First-principles data

At the r²SCAN level, Ni6Cd2TlSn2 (P-3m1) shows a total magnetic moment per atom of 0.0 μ_B/atom.
According to r²SCAN, YThSi2 (C2/c) has a V/N of 23 A^3/atom.
According to r²SCAN, NiRu2Al3 (Cmmm) has a V/N of 13 A^3/atom.
According to HSE06, Cs3AsO3 (P213) has a calculated E_gap of 4.4 eV.
According to HSE06, CaCu2TiO4 (P2/c) has a calculated minimum direct energy gap of 2.90 eV.
At the RPBE level, the (101) surface of LaNi2Zn3 (Pnma) shows a RPBE molecular adsorption energy of N2 of -0.33 eV.
According to r2SCAN+D4, LiTa4Se8 (C2/m) (no spin) has a ρ of 8.21 g/cm3 and an electronic density of states at the Fermi level N(EF) of 0.334 per eV per atom.
According to r²SCAN, AcSi3 (R-3m) has a formation enthalpy of -0.2 eV/atom.
According to r²SCAN, Sc2Ta3Hg2C4 (P-3m1) has a formation enthalpy of -0.7 eV/atom.
According to a hydrogen-like model (on r2SCAN's band mass), a fluorine substitutional on oxygen in Zn3BeO4 (I-42m) (remark: a hydrogen-like estimate) has a HSE06 depth of the defect's deepest level from the nearer band edge of 0.05 eV and a dopant donor ionisation energy from the conduction-band edge calculated with HSE06 of 0.05 eV.
At the PBEsol level, CsPd2As2 (C2/m) shows a calculated E_gap of 0.0 eV.
According to HSE06, In2(TeO3)3 (P6_3/m) has a formation enthalpy of -1.2 eV/atom.
According to PBEsol, Ba2LaIn4B4N4 (P-6m2) has a ρ of 5.30 g/cm3, an energy relative to competing phases of 108 meV per atom and an electronic density of states at the Fermi level N(EF) of 0.39 per eV per atom.
According to r2SCAN, against HSE06's band edges, a nitrogen substitutional on oxygen in Tl2U2O7 (Imma) has a depth of the donor charge transition level from the CBM of 2.02 eV, a dopant acceptor level above the VBM of 1.37 eV and an ionisation energy of the defect's deepest level with respect to the closer band edge of 1.37 eV.
At the HSEsol level, BaCd18Zn17Se36 (I-4) shows a formation enthalpy of -0.8 eV/atom.
According to r2SCAN+rVV10, a (111)-oriented surface of La2Rh4Pb3 (Cmce) has a surface energy per unit area of 1.1 J m-2.